## Ta(111)/w-AlN(0001)/Ta(111) capacitor in short circuit, 8 cation layers thick, bcc Ta strained to match the film, abrupt interfaces, single domain
TASK on r2SCAN+rVV10 geometries results
remark: the same calculation in r2SCAN+rVV10 missed its lab check; an electrode reconstructed; includes any change in the interface's bonding
change in the electron barrier on polarization switching (pointing away from the electrode minus toward it): -0.16 eV

## hydrogen interstitial defect in a-In-Ga-O, In/Ga = 1/5, E$_F$ at CBM, ½H$_2$ as reference state, 180-atom structure no. 8
DD-PBE0 results
remark: a learned potential made the glass; not checked against measurements
formation energy at the most stable site (charge +1): -0.02 eV
formation energy at the most stable site (charge -1, counting only the hydride at -1): -0.10 eV
formation energy at the most stable site (charge -1, as a hydroxyl beside two trapped electrons): -0.75 eV